DFT results

Formula  Symmetry  Theory  Effective mass of electrons [m0]
Al2SnO(BO3)2  R32  r2SCAN  2.00
V4Co5Sb5  I-4  r2SCAN  2.10